Q: What does DFT-HSE06 give for Cu2ZnIn2S5 (space group C2221)?
A: The theoretical band gap is 1.53 eV.

Q: What does r²SCAN+U give for Mg3Co3(AsO4)4 (space group P2_1/c)?
A: The theoretical band gap is 3.11 eV.

Q: What does r²SCAN+rVV10 give for SrZnOTe (space group P6_3mc)?
A: The theoretical band gap is 2.47 eV.

Q: What does DFT-HSE06 give for NaAlTe2 (space group I-42d)?
A: The theoretical band gap is 3.08 eV.

Q: What does DD-r²SCANH with spin-orbit coupling give for AgBiO2 (space group P2_1/m)?
A: The theoretical band gap is 2.55 eV.

Task: estimate the DFT-HSE06 result for Bi2TeS5 (space group Pbam).
Answer: theoretical band gap 0.28 eV

Task: estimate the DD-RSH-CAM with spin-orbit coupling result for Zn2Al2S5 (space group C2).
Answer: theoretical band gap 4.57 eV

Q: What does DFT-r2SCAN give for Tb3WO6(BO3) (space group P6_3) (remark: 4f levels left out)?
A: The theoretical band gap is 3.81 eV.

Q: What does r²SCAN+rVV10 give for RaSe2S (space group P-42_1m)?
A: The theoretical band gap is 1.31 eV.

Task: estimate the r²SCAN+rVV10 result for RuMo2Te4 (space group P1).
Answer: theoretical band gap 0.27 eV

Task: estimate the DFT-r2SCAN result for Cu2InAlTe4 (space group I-4).
Answer: theoretical band gap 0.95 eV

Q: What does DFT-HSE06 give for Na3CuCl4 (space group Pmn2_1)?
A: The theoretical band gap is 3.67 eV.